Calculated properties

Crystal  Symmetry  System  Functional  Volumetric strain [%]
VMoCo2Si2  P-4m2, #115  under 6 GPa  DFT (PBE)  -2.802
WMoP2I2  P-6m2, #187  under 6 GPa  PBE+D3(BJ)  -6.043